Calculated properties

| formula | method | remark | result |
|---|---|---|---|
| single Cu adatom at a close-packed step on Cu(100) with 50% W in the edge row, at every other site | r2SCAN+rVV10 | this method missed its lab check on barriers; the added element's arrangement is assumed | hopping activation energy on the upper side of the step, on the terrace 0.653 eV; E_a for hopping along the step foot 0.292 eV; activation energy for hopping down over the step edge, starting at the upper edge 0.653 eV; excess energy of the hop-down transition state over the terrace-hop transition state -0.230 eV; E_ex for descent of the step (from the upper edge) 0.183 eV; excess energy of the exchange-descent transition state over the terrace-diffusion transition state -0.700 eV |
| single Ru adatom at the triangular-microfacet B-type step edge of Ru(0001), Mn-substituted at every third edge site | RPBE | the same calculation in r2SCAN+rVV10 missed its lab check on barriers; functionals disagree on its spin; the added element's arrangement is assumed | hopping activation energy on the upper side of the step, on the terrace 0.695 eV; E_a for hopping along the step foot 0.667 eV; E_ex for descent of the step (from the upper edge) 0.264 eV; excess energy of the exchange-descent transition state over the terrace-diffusion transition state -0.255 eV |
| single Mo adatom at a close-packed step on Mo(110) with 50% Bi in the edge row, at every other site | DFT-PBEsol | the same calculation in r2SCAN+rVV10 missed its lab check on barriers; the adatom is metastable, as it's lower once it enters or rearranges the surface; the added element's arrangement is assumed | hopping activation energy on the upper side of the step, on the terrace 0.562 eV; E_a for hopping along the step foot 0.797 eV; activation energy for hopping down over the step edge, starting at the upper edge 2.406 eV; excess energy of the hop-down transition state over the terrace-hop transition state 2.756 eV; E_ex for descent of the step (from the upper edge) 0.422 eV; excess energy of the exchange-descent transition state over the terrace-diffusion transition state 0.771 eV |
| single Rh adatom at a B-type step on Rh(111) with Mn in every other edge site | r2SCAN+rVV10 | this method missed its lab check on barriers; the adatom is metastable, as it's lower once it enters or rearranges the surface; the added element's arrangement is assumed | hopping activation energy on the upper side of the step, on the terrace 0.209 eV; E_a for hopping along the step foot 0.612 eV; activation energy for hopping down over the step edge, starting at the upper edge 1.010 eV; excess energy of the hop-down transition state over the terrace-hop transition state 0.761 eV; E_ex for descent of the step (from the upper edge) 0.040 eV; excess energy of the exchange-descent transition state over the terrace-diffusion transition state -0.208 eV |
| lone iridium adatom at an A step on Ir(111) whose edge has manganese in every second site | RPBE | the same calculation in r2SCAN+rVV10 missed its lab check on barriers; the adatom is metastable, as it's lower once it enters or rearranges the surface; the added element's arrangement is assumed | hopping activation energy on the upper side of the step, on the terrace 0.421 eV; E_a for hopping along the step foot 1.291 eV; activation energy for hopping down over the step edge, starting at the upper edge 0.822 eV; excess energy of the hop-down transition state over the terrace-hop transition state 0.070 eV; E_ex for descent of the step (from the upper edge) 0.173 eV; excess energy of the exchange-descent transition state over the terrace-diffusion transition state -0.579 eV |